Simulation summary

With rVV10, we obtain for hexagonal CHF3 [P6_3] (under 3 GPa pressure) a cell volume per atom of 9.8 Å³/atom.